Computed values

| Formula | Symmetry | Theory | ΔEf [eV per atom] |
|---|---|---|---|
| monoclinic Al3H3Mn2O14Si3 | P2_1/m, #11 | SCAN | -2.62 |